DFT results

Formula & Case & Functional & Remark & log10 of the net rate per site in s⁻¹ at 150 °C, ignoring competing reactions & log10 of the net rate per site in s⁻¹ at 250 °C, ignoring competing reactions & log10 of the net rate per site in s⁻¹ at 350 °C, ignoring competing reactions \\
\hline
a-HfO$_2$ (6.7 OH/nm²) & reaction Hf(NMe2)4 → HfC8H24N4(H)* (in which the surface's O-H bond parts, with what it took from the surface in brackets; Hf(NMe2)4 = tetrakis(dimethylamido)hafnium) at a full inhibitor layer of octylphosphonic acid (bound by OctPO3H2 + OH* → PC8H17O3* + H* + H2O; 5.0 per nm²), less one molecule per cell,, 1.19 nm² surface unit cell, gas-phase pressure of 10 Pa & transition-state theory on rev-vdW-DF2//r²SCAN+rVV10 & not checked against measurements; from a constrained structure, not a true saddle; one patch of a glass that a learned potential made; the final products' energy is unknown; the reference layer relaxed to a lower form; with estimated vibrations & -45.8 & -38.1 & -32.8 \\